| compound | symmetry | theory | result |
|---|---|---|---|
| cubic NaBa2O6At | Fm-3m, cubic | PET-MAD-S 1.6 (machine-learned potential) | frequency of the lowest Γ-point optical mode (negative values denote imaginary frequencies) -45.28 cm-1 |
| tetragonal CoNi4 | I4/mmm, tetragonal | TASK | magnetic moment 1.0 μ_B/atom |